Computed values

NbSi2 [P6222], Zr migration by the vacancy mechanism, on Nb's site, paired with a vacancy of Nb by r2SCAN (remark: not checked against measurements) → binding energy of the solute–vacancy pair (positive values mean binding) 0.14 eV
Nb₄N₃ [I4/mmm], platinum diffusing by the vacancy mechanism, substitutional on the Nb site, paired with V_Nb by PBEsol on r2SCAN geometries (remark: not checked against measurements) → binding energy of the solute–vacancy pair (positive values mean binding) 0.58 eV
Mo₃Si (trimolybdenum silicide) [Pm3̄n], niobium diffusing by the vacancy mechanism, substitutional on the Mo site, paired with V_Mo by PBEsol on r2SCAN geometries (remark: not checked against measurements) → binding energy of the solute–vacancy pair (positive values mean binding) 0.11 eV
RuSi (ruthenium monosilicide) [Pm3̄m], gallium diffusing by the vacancy mechanism, substitutional on the Si site, paired with V_Si by RPBE on r2SCAN geometries (remark: not checked against measurements; may not be converged with the cell's size) → binding energy of the solute–vacancy pair (positive values mean binding) -0.11 eV
ScAl [Pm3̄m], indium diffusing by the vacancy mechanism, from substitutional In on the Sc sublattice plus an Sc vacancy, the most stable pair having In on an Al site by PBEsol on r2SCAN geometries (remark: not checked against measurements; the host rearranges differently round the pair and the lone vacancy) → binding energy of the solute–vacancy pair (positive values mean binding) 0.30 eV
OsAl [Pm3̄m], hafnium diffusing by the vacancy mechanism, from substitutional Hf on the Os sublattice plus an Os vacancy, the most stable pair having Hf on an Al site by RPBE on r2SCAN geometries (remark: not checked against measurements; the host rearranges differently round the pair and the lone vacancy) → binding energy of the solute–vacancy pair (positive values mean binding) 0.52 eV
NbC (columbium carbide) [Fm3̄m], potassium diffusing by the vacancy mechanism, substitutional on the Nb site, paired with V_Nb by RPBE on r2SCAN geometries (remark: not checked against measurements; the ideal crystal is unstable in this method; may not be converged with the cell's size; the host rearranges differently round the pair and the lone vacancy) → binding energy of the solute–vacancy pair (positive values mean binding) 0.92 eV
TiB₂ (titanium diboride) [P6/mmm], calcium diffusing by the vacancy mechanism, substitutional on the Ti site, paired with V_Ti by r2SCAN (remark: not checked against measurements; may not be converged with the cell's size) → binding energy of the solute–vacancy pair (positive values mean binding) -0.30 eV
TiSi (titanium monosilicide) [Pnma], gold diffusing by the vacancy mechanism, Si-site substitution plus Si vacancy, b < c < a cell convention by r2SCAN (remark: not checked against measurements) → binding energy of the solute–vacancy pair (positive values mean binding) 0.10 eV
TaN (tantalum(III) nitride) [P6̄2m], palladium diffusing by the vacancy mechanism, substitutional on the Ta site, paired with V_Ta by PBEsol on r2SCAN geometries (remark: not checked against measurements; may not be converged with the cell's size) → binding energy of the solute–vacancy pair (positive values mean binding) 0.14 eV
IrAl [Pm3̄m], sodium diffusing by the vacancy mechanism, substitutional on the Al site, paired with V_Al by RPBE on r2SCAN geometries (remark: not checked against measurements; may not be converged with the cell's size) → binding energy of the solute–vacancy pair (positive values mean binding) -0.28 eV
NbN (niobium(III) nitride) [P6̄m2], osmium diffusing by the vacancy mechanism, substitutional on the Nb site, paired with V_Nb by PBEsol on r2SCAN geometries (remark: not checked against measurements) → binding energy of the solute–vacancy pair (positive values mean binding) 1.33 eV